Computed values

We ran r²SCAN+rVV10 on one H2O molecule in amorphous GeSe2 network (solute at rest in its lowest-energy site in one amorphous cell, centred 2.98 Å from the nearest atom of the solute-free host, minimum solute–host separation r(H–Se) = 2.59 Å) (remark: a learned potential made the glass) and found that its harmonic wavenumber of the guest with the glass held still (7th highest mode) is 160 cm-1, its harmonic wavenumber of the guest with the glass held still (8th highest mode) is 90 cm-1 and its harmonic wavenumber of the guest with the glass held still (9th highest mode) is 70 cm-1.
We ran LAK on r²SCAN geometries on an O atom (bonded to 2 In and 1 Ga; 3.79 Å from the defect) at interstitial H (charge -1; as H on metal; nearest metals Ga at 1.6 Å, In at 2.3 Å, In at 2.9 Å, In at 3.5 Å and In at 3.6 Å) in amorphous ternary oxide containing indium and gallium in a mole ratio of 2 to 1 (remark: such values missed their lab check; a learned potential made the glass; usually not the lowest form at this charge; includes a lasting rearrangement of the glass) and found that its quadrupole coupling C_Q of ¹⁷O is 5.09 MHz.
When an ordered monolayer of the phosphonic acid C6H7O3P (R-PO(OH)2 → RPO3H* + H*, R = phenyl, H* on a surface anion) on clean hexagonal La2O3(0001) is calculated with BEEF-vdW on rev-vdW-DF2 geometries (remark: not checked against measurements; a small difference, which magnifies errors; at one density or more, protons moved, so the layer isn't quite the equation's product; at one density or more, includes a rearrangement of the surface), the reaction energy per added molecule (on going from 2.99 to 3.74 per nm², negative if favourable) is -2.6 eV and the reaction energy per added molecule (on going from 3.74 to 4.99 per nm², negative if favourable) is 1.3 eV.
When RhCp/Rh(100) (slab area 1.82 × 10⁻¹⁴ cm² per cell) is calculated with rev-vdW-DF2, the work function (5.5 per nm²) is 4.06 eV and the mean Bader charge per adsorbate (5.5 per nm²) is -0.09 e.
We ran HSE06-D3(BJ)//r²SCAN+rVV10 on the reaction CoCl2(NH3)* + 2 H* (on O) → Co vacancy holding 2 H + CoCl2(NH3)(g) at a top Co atom (originally bonded to 5 O) on clean (100) surface of CoO (periodic surface cell, 1.42 nm² in area) (remark: not checked against measurements; a structure isn't fully relaxed) and found that its desorption energy of the etch product is 3.03 eV.
We ran PBEsol + non-self-consistent spin-orbit coupling on rescaled r²SCAN geometries on a freestanding 1.05-nm-diameter nanowire oriented along the [010] direction of IrSi in Pnma, orthorhombic (20-atom Ir10Si10 repeat unit, axial transport at 300 K) (remark: not checked against measurements; functionals differ widely on its moments; its moments gain little, and may vanish with more k-points) and found that its ballistic conductance (Fermi level shifted by -0.2 eV) is 4.66 G₀, its ballistic conductance (Fermi level shifted by -0.1 eV) is 4.60 G₀, its ballistic conductance (Fermi level shifted by +0.1 eV) is 5.68 G₀ and its ballistic conductance (Fermi level shifted by +0.2 eV) is 6.79 G₀.
When the ligand transfer F* + Hhfac → hfac* + HF, which hands hfac to a top Al atom (originally bonded to 6 F) on α-AlF3(01-12) at the hexacoordinated surface site (periodic surface cell, 1.92 nm² in area) is calculated with rev-vdW-DF2//r²SCAN+rVV10 (remark: not checked against measurements), the energy of the most strongly bound state found (relative to the separated reactants) is -2.20 eV and the reaction energy (from the most strongly bound state found to the separated products) is 1.45 eV.
We ran r²SCAN+rVV10 on the reaction O-Zr(NEtMe)3* → O-Zr(NEtMe)(NMeCHMe)* + HNEtMe (hydrogen transfer between ligands; following O-H* + Zr(NEtMe)4 → O-Zr(NEtMe)3* + HNEtMe; the grafted Zr is bonded to one O and one OH of the surface) on α-cristobalite SiO2(101) with 4.9 single silanols per nm² (1.63 nm² cell) and found that its H-N distance at the transition state (a bond that the reaction forms) is 1.34 Å, its Zr-C distance at the transition state (a bond that the reaction forms) is 2.38 Å, its C-H distance at the transition state (a bond that the reaction breaks) is 1.46 Å, its Zr-N distance at the transition state (a bond that the reaction breaks) is 2.25 Å and its lower bound on the transition state's imaginary frequency is 1367 cm-1.
We ran RPBE//r²SCAN+rVV10 on the reaction Zr(CH3)4* → Zr vacancy + Zr(CH3)4(g) at a top Zr atom (originally bonded to 6 F) on amorphous ZrF4 (1.39 nm² cell) (remark: not checked against measurements; one site of one small amorphous model) and found that its desorption energy of the etch product is 0.09 eV.
When CH3CH2OH* → CH3CH2O* + H* on Ru(0001) with 2.9 trimethylenemethane units per nm² preadsorbed (1.02 nm² cell, tmm: trimethylenemethane) is calculated with r²SCAN+rVV10//rev-vdW-DF2 (remark: not checked against measurements), the reaction energy (each species adsorbed separately) is -0.64 eV.
We ran HSE on Fe_Si in sinoite (Si2N2O) (total spin moment of 5 μB in the -1 charge state and 4 μB in the -2 charge state) (remark: such barriers missed their lab check, and real ones can be far lower) and found that its classical capture barrier from the configuration-coordinate curves (electron capture at charge -1) is 0.52 eV and its Marcus capture barrier (electron capture at charge -1) is 0.45 eV.
When La on Hf's site next to Y on Hf's site in HfO2 in Pca21 (charge -1, spin 1/2, about C1 symmetry, nucleus: O with 3 Hf at 2.11 to 2.24 Å and 1 La at 2.43 Å, 4.59 Å from the atom with the most spin) is calculated with HSE (remark: this charge is never the stable one; the electron may be partly the host's own), the net p spin on the atom (in its PAW sphere) is 0.013 electrons.
When Al_Sn in rutile SnO2 in P42/mnm, tetragonal (charge state q = 0, spin S = 1/2) is calculated with r²SCAN, the displacement of Al from the lattice site is 0.00 Å.
When Si on O's site in β-Ga2O3 in C2/m (threefold (two tetrahedral Ga neighbors) O site, neutral, Si relaxed off the site) is calculated with PBEsol (partly with r²SCAN force constants) + T-matrix (remark: not checked against measurements), the lowest resonant phonon-scattering frequency (sharp or broad, from the scattering phase shifts) is 2.6 THz.
When the Si_Ga–V_Ga pair in zinc-blende GaAs in F-43m, cubic (charge -2, Cs symmetry, atom: the defect's Si, with 4 As as neighbours) is calculated with r²SCAN, the on-site force constant (stiffest axis, with all other atoms held) is 12.9 eV/Å², the on-site force constant (middle axis, with all other atoms held) is 10.9 eV/Å² and the on-site force constant (softest axis, with all other atoms held) is 10.8 eV/Å².
When an O atom (bonded to 3 Ga; to 3 Ga and 1 Zn without the defect; 2.78 Å from the defect) at an O vacancy holding one H (charge -1; as H on metal; the missing O was bonded to 1 Ga and 3 Zn; nearest metals Zn at 1.7 Å, Zn at 1.9 Å, Ga at 2.2 Å, Zn at 2.6 Å and Ga at 3.2 Å) in amorphous ternary oxide containing gallium and zinc in a mole ratio of 1 to 1 is calculated with LAK on r²SCAN geometries (remark: such values missed their lab check; a learned potential made the glass; metals trap two of the electrons), the quadrupole coupling C_Q of ¹⁷O is 3.94 MHz.
When an O atom (bonded to 4 In; 3.62 Å from the defect) at interstitial H (charge -1; as a hydroxyl; nearest metals In at 2.5 Å, In at 2.7 Å, In at 2.8 Å, In at 2.9 Å and In at 2.9 Å) in amorphous In2O3 is calculated with r²SCAN (remark: not checked against measurements; a learned potential made the glass; it may ionize in a larger cell; metals trap two of the electrons, and in HSE06 such forms are almost never as stable as charge +1; includes a lasting rearrangement of the glass; without the cell's charged background, about 0.2 eV higher per unit of positive charge; with the core hole its sign may differ), the initial-state O 1s binding-energy shift (relative to its element's mean in the defect-free film) is 0.19 eV and the initial-state O 1s binding-energy shift (relative to the same atom without the defect) is -0.24 eV.
We ran r²SCAN on the V_Ta–P complex in TaN in P-6m2, hexagonal (P adjacent to 2 N) and found that its Bader charge of P is 0.45 e and its Bader volume of P is 12.7 Å³.
When the reaction Si-O + NH3 → Si-NH2 + H-O of one molecule with one Si-O bond in amorphous CaMgSi2O6 network (for the bond with the lowest-energy transition state found) is calculated with rev-vdW-DF2 on r²SCAN+rVV10 geometries (remark: barely checked against measurements; a learned potential made the glass; probably about 0.2 eV too low, to judge by coupled cluster on molecules; the search is unsure in glasses with a metal; includes the molecule's move from another atom, where it may react more easily), the activation barrier (from the molecule's lowest state beside the bond) is 0.47 eV.
When the Be_C–H_i pair in cubic diamond (C) (charge 0, Cs symmetry, local vibrational mode: the 2nd highest of 3) is calculated with r²SCAN (remark: may depend on the cell's size and k-points), the share of the mode's kinetic energy (on the defect's H) is 0.85, the share of the mode's kinetic energy (on a C 1.10 Å from the defect's H) is 0.08, the share of the mode's kinetic energy (on the defect's Be) is 0.06 and the angle of the motion from a ⟨111⟩ direction (for the defect's H) is 16 degrees.
We ran r²SCAN on a Ga atom (bonded to 4 O; to 5 O without the defect; 2.03 Å from the defect) at an O vacancy (charge 0; the missing O was bonded to 1 In, 2 Ga and 1 Zn; nearest metals In at 1.6 Å, Ga at 2.0 Å, Zn at 2.1 Å, Ga at 2.2 Å and Zn at 3.6 Å) in amorphous InGaZnO_x (In/Ga/Zn molar ratio 1/3/2) (remark: such values missed their lab check; a learned potential made the glass) and found that its quadrupole coupling C_Q of ⁷¹Ga is -15.0 MHz and its field-gradient asymmetry η is 0.72.
We ran HSE06 ΔSCF on r²SCAN geometries on the O atom (of those within 4 Å) whose 1s level changes most at an O vacancy (charge 0) in amorphous In-Zn oxide (In:Zn = 1:2) (remark: not checked against measurements; a learned potential made the glass; some sites may ionize in a larger cell; some sites aren't minima in HSE06; some sites include a lasting rearrangement of the glass) and found that its core-level O 1s binding-energy shift (relative to its element's mean in the defect-free film, mean over the 9 sites where it's bonded to 1 In and 3 Zn) is -0.06 eV.
When a Si dangling bond (backed by two Si and one O) with added O near the interface of SiO2 on Si0.75Ge0.25(001) strained to Si (depth in Si0.75Ge0.25 = 0.8 Å, relative to interface 2) is calculated with r²SCAN (remark: one site in one model; one charge is only metastable; a lower structure may be missing; the passivant also bonds to other atoms; the same calculation in HSE06 missed its lab check), the transition level above valence band of Si0.75Ge0.25 (+1/0) is -0.18 eV.
When a Ti atom (bonded to 1 H at 1.76 Å and 6 N at 2.12 to 2.20 Å; bonded to the added H; 4.2 Å into the electrode from the electrode's outer plane against the amorphous HfO2) at interstitial H (3.2 Å into the electrode from the electrode's outer plane against the amorphous HfO2) in a stack of amorphous HfO2 and amorphous SiO2 between TiN(001) electrodes with 1.7 more O per nm² is calculated with r²SCAN (remark: one small model of the interface; the stack has a lower, rebuilt form), the Bader charge of Ti (ground state) is 1.77 e.
We ran G0W0@ωB97X-D3(BJ)//ωB97X-D3(BJ) on gaseous SnCl3(dmae) (name: trichloro(2-dimethylaminoethoxo)tin) (remark: not checked against measurements) and found that its binding energy of occupied level 26 (counted from the highest, with levels of like energy grouped) is 25.1 eV, its binding energy of occupied level 27 (counted from the highest, with levels of like energy grouped) is 29.9 eV and its binding energy of occupied level 28 (counted from the highest, with levels of like energy grouped) is 30.9 eV.
When BeO in P63mc, hexagonal (wurtzite phase, under uniaxial tensile stress in the [2-1-10] direction) is calculated with RPBE, the true tensile stress (at 1% tensile strain) is 3.64 GPa, the true tensile stress (at 2.5% tensile strain) is 8.64 GPa, the true tensile stress (at 5% tensile strain) is 16.0 GPa, the true tensile stress (at 7.5% tensile strain) is 22.2 GPa, the true tensile stress (at 10% tensile strain) is 27.3 GPa and the true tensile stress (at 12.5% tensile strain) is 31.5 GPa.
We ran HSE06 ΔSCF on r²SCAN geometries on a Ga atom (with a share of the trapped electrons; neighbours O at 1.85, 1.92 and 1.97 Å; nearest metal Ga at 2.37 Å; 1.68 Å from the defect) at an O vacancy (charge 0; the missing O was bonded to 3 Ga; nearest metals Ga at 1.6 Å, Ga at 1.7 Å, Zn at 3.4 Å, Zn at 3.4 Å and Ga at 3.5 Å) in amorphous Ga-Zn oxide (Ga:Zn = 2:1) (remark: not checked against measurements; a learned potential made the glass; includes a lasting rearrangement of the glass) and found that its core-level Ga 2p binding-energy shift (relative to its element's mean in the defect-free film) is -0.24 eV.
We ran HISS on an O vacancy near the interface of Hf0.5Zr0.5O2/SiO2 on Si(001) (1.3 Å into the amorphous SiO2 from interface 4, the lower (001) face of Si against SiO2, at a site bonded to 2 Si, Fermi level at the VBM of Si, against O2 molecules) (remark: one site in one model; not checked against measurements) and found that its formation energy (charge +2) is 6.45 eV, its formation energy (charge +1) is 6.73 eV and its formation energy (charge 0) is 6.03 eV.
When the reaction Ge-S + H2 → Ge-H + H-S of one molecule with one Ge-S bond in amorphous GeS2 network (attack on the Ge of an GeS4 unit at one 2.33 Å bond chosen for a low saddle point, leaving S shared by 3 Ge at 76° and 81° to that bond) is calculated with PBE0-D3(BJ) on r²SCAN+rVV10 geometries (remark: a learned potential made the glass; a higher saddle may lie on the way), the computed gap of the cell at Γ (at the transition state) is 3.28 eV.
When interstitial Mg in Ti2AlN in P63/mmc is calculated with r²SCAN (remark: not checked against measurements; it pushes an atom of Al off its site), the solution energy (against bulk Mg) is 3.25 eV.
When the reaction Si2H6* → SiH3SiH2* + H* on Ni/Si-terminated NiSi(111) precovered with 6.9 Cl per nm² (1.16 nm² cell) is calculated with rev-vdW-DF2 (remark: the surface itself rearranges), the Si-H distance in the transition state (breaking bond) is 1.93 Å, the magnitude of the transition state's imaginary frequency (rigid slab) is 289 cm-1, the net Bader charge on the adsorbate in the transition state is -0.02 e and the zero-point correction to the forward barrier is -0.08 eV.
We ran r²SCAN on an In atom (bonded to 5 O; to 6 O without the defect; 2.55 Å from the defect) at an O vacancy (charge +2; the missing O was bonded to 1 In and 3 Zn; nearest metals Zn at 2.1 Å, Zn at 2.1 Å, In at 2.5 Å, Zn at 2.8 Å and In at 3.3 Å) in amorphous ternary oxide containing indium and zinc in a mole ratio of 1 to 3 (remark: such values missed their lab check, which had only other elements; a learned potential made the glass) and found that its quadrupole coupling C_Q of ¹¹⁵In is -269 MHz and its field-gradient asymmetry η is 0.79.